We ran transition-state theory on HSE06-D3(BJ)//r2SCAN+rVV10 on the reaction N-H* + Mo(NMe2)4 → N-Mo(NMe2)3* + HNMe2 (Mo(NMe2)4 = tetrakis(dimethylamido)molybdenum) on AlN(0001) with 75% of the surface Al atoms bearing NH₂ and 25% bearing NH₃ (1.00 nm² cell, gas at 10 Pa) (remark: r2SCAN+rVV10 missed its lab check on sticking probabilities; a lower path may exist; a structure isn't fully relaxed; crowded by its periodic images; its electronic state is in doubt; the polar slab has an unscreened field) and found that its log10 of net reaction events per site per second at 150 °C, disregarding competing reactions is -17.4, its log10 of net reaction events per site per second at 250 °C, disregarding competing reactions is -15.0, its log10 of net reaction events per site per second at 350 °C, disregarding competing reactions is -13.3 and its log10 of net reaction events per site per second at 450 °C, disregarding competing reactions is -12.0.

When BBB* ⟶ B2* + B* at the Ni-terminated (100) facet of δ-phase Ni₂Si (lattice constants b < a < c) is calculated with optB88-vdW//rev-vdW-DF2 (remark: the same calculation in rev-vdW-DF2 missed its lab check; the saddle has no imaginary mode on a rigid slab; the surface itself rearranges), the reaction barrier measured from the adsorbed reactant is 0.79 eV.